Computed values

| Crystal | Space group | System | Method | Remark | Three-axis-averaged transverse orbital Δρ/ρ(0) at Bℓ = 100 T nm (ℓ the mean free path) [%] | Three-axis-averaged transverse orbital Δρ/ρ(0) at Bℓ = 1000 T nm (ℓ the mean free path) [%] | Orbital Δρ∥/ρ0 averaged over three axes at Bℓ = 100 T·nm [%] | Orbital Δρ∥/ρ0 averaged over three axes at Bℓ = 1000 T·nm [%] |
|---|---|---|---|---|---|---|---|---|
| delta′-dititanium nitride | - | at the r2SCAN equilibrium geometry | HSE06 + Boltzmann transport with a constant mean free path | not checked against measurements | 1.8 | 37 | 0.60 | 12 |
| Mg2Ir5SiB2 | P4/mbm | at the r2SCAN equilibrium geometry | LAK + Boltzmann transport with a constant mean free path | not checked against measurements | 3.6 | 82 | 2.5 | 43 |
| B2 YRh | - | at the r2SCAN equilibrium geometry | PBEsol + Boltzmann transport with a constant mean free path | not checked against measurements | 4.1 | 68 | 0.34 | 4.3 |
| Nb3Si2 | P4/mbm | r2SCAN structure | PBEsol + Boltzmann transport with a constant mean free path | not checked against measurements | 2.2 | 40 | 1.0 | 15 |
| Ni2SbTe2 | P6_3/mmc | at the r2SCAN equilibrium geometry | r2SCAN + Boltzmann transport with a constant mean free path | not checked against measurements; without dispersion, so weakly bound layers or chains may lie too far apart | 1.6 | 49 | 0.42 | 5.6 |
| gold diantimonide | Pa-3 | at the r2SCAN equilibrium geometry | r2SCAN+SOC + Boltzmann transport with a constant mean free path | not checked against measurements | 3.8 | 48 | 0.83 | 9.6 |
| Ba2NiSi3 | P-62m | at the r2SCAN equilibrium geometry | r2SCAN+SOC + Boltzmann transport with a constant mean free path | not checked against measurements | 2.7 | 98 | 1.1 | 29 |
| CrB4 | Immm | r2SCAN structure, axes a < b < c | LAK + Boltzmann transport with a constant mean free path | not checked against measurements; the lattice has imaginary phonons at 295 K in one or more functionals | 1.8 | 58 | 1.1 | 21 |